First-principles data

Calculations on the (21-30) surface of wurtzite CuI (space group P63mc) (ending in CuI over CuI, from the bulk band edges) with r2SCAN+rVV10 yield an electron affinity of 3.29 eV. Experiment gives CuI (F-43m) an electron affinity of 3 eV.
With DFT-HSE06, we obtain for the (10-14) surface of Y3Mn2Sb3O14 (space group R-3m) (ending in half a plane of O over 3 O, from the bulk band edges) an electron affinity of 3.93 eV.
Calculations on the (001) face of tetragonal calcium titanium trioxide (space group No. 140) (TiO₂-terminated, with CaO beneath, from the bulk band edges) with DFT-r2SCAN yield an electron affinity of 3.86 eV.
Calculations on the (01-12) surface of Ba3NiTa2O9 (space group P-3m1) (ending in half a plane of O over Ba, from the bulk band edges) with r2SCAN+U yield an electron affinity of 1.77 eV.
Calculations on the (100) surface of Cd4Te3Se (space group Pmm2) (ending in Cd2TeSe over Cd2Te2, from the bulk band edges) with r2SCAN+rVV10 yield an electron affinity of 4.54 eV.
With DFT-r2SCAN, we obtain for the (100) face of lithium yttrium double tungstate (space group No. 13) (O-terminated, with a half-occupied layer of Li and O beneath, from the bulk band edges) an electron affinity of 3.52 eV.
Calculations on the (11-26) surface of MgTi2(PO4)3 (space group R-3c) (ending in O over O and 4 O, from the bulk band edges) with DFT-r2SCAN yield an electron affinity of 4.45 eV.
Calculations on the (110) face of cubic double perovskite barium yttrium tantalate (terminated by 2 O, with Ba₂YTaO₂ beneath, from the bulk band edges) with DFT-HSE06 yield an electron affinity of 1.61 eV.